Calculated properties

m-HfO2, fluorine–niobium defect pair (F_i–Nb_Hf), charge +1, spin 1/2, about C1 symmetry, nucleus: O with 3 Hf at 2.06 to 2.15 Å and 1 O at 2.23 Å, 2.23 Å from the atom with the most spin by HSE06 -> ¹⁷O A-tensor eigenvalue of smallest magnitude -18.3 MHz, principal component of A(¹⁷O) with the second-largest magnitude -19.2 MHz, principal component of A(¹⁷O) with the largest absolute value -114 MHz, core contribution to the ¹⁷O Fermi contact term 26.8 MHz